r2SCAN meta-GGA run on Pd6Sc2B (R-3m) finished: C_abs/V of a small sphere in water (400–700 nm) = 11 μm²/μm³, C_abs/V of a small sphere in water (700–1350 nm) = 4.6 μm²/μm³
r2SCAN meta-GGA run on NbPt5Cu (P4/mmm) finished: C_abs/V of a small sphere in water (400–700 nm) = 6.3 μm²/μm³, C_abs/V of a small sphere in water (700–1350 nm) = 3.7 μm²/μm³
r2SCAN meta-GGA run on In2AgMg2 (Amm2) finished: C_abs/V of a small sphere in water (400–700 nm) = 6.6 μm²/μm³, C_abs/V of a small sphere in water (700–1350 nm) = 2.4 μm²/μm³
r2SCAN meta-GGA run on PdRh2CaB (P4/mmm) finished: C_abs/V of a small sphere in water (400–700 nm) = 14 μm²/μm³, C_abs/V of a small sphere in water (700–1350 nm) = 4.2 μm²/μm³
r2SCAN meta-GGA run on Sc3Y5S8 (R-3m) finished: C_abs/V of a small sphere in water (400–700 nm) = 64 μm²/μm³, C_abs/V of a small sphere in water (700–1350 nm) = 2.8 μm²/μm³
r2SCAN meta-GGA run on Al3InAu4Y2 (P-4m2) finished: C_abs/V of a small sphere in water (400–700 nm) = 22 μm²/μm³, C_abs/V of a small sphere in water (700–1350 nm) = 5.9 μm²/μm³
r2SCAN meta-GGA run on RhTi2 (I4/mmm) finished: C_abs/V of a small sphere in water (400–700 nm) = 12 μm²/μm³, C_abs/V of a small sphere in water (700–1350 nm) = 3.8 μm²/μm³
r2SCAN meta-GGA run on Y8PSe3S4 (R-3m) finished: C_abs/V of a small sphere in water (400–700 nm) = 43 μm²/μm³, C_abs/V of a small sphere in water (700–1350 nm) = 7.9 μm²/μm³
r2SCAN meta-GGA run on Sn2Ga9In (P4/mmm) finished: C_abs/V of a small sphere in water (400–700 nm) = 3.4 μm²/μm³, C_abs/V of a small sphere in water (700–1350 nm) = 0.88 μm²/μm³
r2SCAN meta-GGA run on Ga3IrLa2 (Fmmm) finished: C_abs/V of a small sphere in water (400–700 nm) = 20 μm²/μm³, C_abs/V of a small sphere in water (700–1350 nm) = 6.6 μm²/μm³
r2SCAN meta-GGA run on Ir2Mg2B (Cmmm) finished: C_abs/V of a small sphere in water (400–700 nm) = 19 μm²/μm³, C_abs/V of a small sphere in water (700–1350 nm) = 7.9 μm²/μm³
r2SCAN meta-GGA run on Al5In3Ba2 (P-4m2) finished: C_abs/V of a small sphere in water (400–700 nm) = 11 μm²/μm³, C_abs/V of a small sphere in water (700–1350 nm) = 4.3 μm²/μm³
r2SCAN meta-GGA run on Zn2Au3Y2 (Cmcm) finished: C_abs/V of a small sphere in water (400–700 nm) = 24 μm²/μm³, C_abs/V of a small sphere in water (700–1350 nm) = 3.7 μm²/μm³
r2SCAN meta-GGA run on Ga4RhNi2Ca (R-3m) finished: C_abs/V of a small sphere in water (400–700 nm) = 22 μm²/μm³, C_abs/V of a small sphere in water (700–1350 nm) = 5.3 μm²/μm³
r2SCAN meta-GGA run on BiNbTi2 (P4/mmm) finished: C_abs/V of a small sphere in water (400–700 nm) = 11 μm²/μm³, C_abs/V of a small sphere in water (700–1350 nm) = 4.1 μm²/μm³
r2SCAN meta-GGA run on Pt2BiO6 (P-31m) finished: C_abs/V of a small sphere in water (400–700 nm) = 6.4 μm²/μm³, C_abs/V of a small sphere in water (700–1350 nm) = 12 μm²/μm³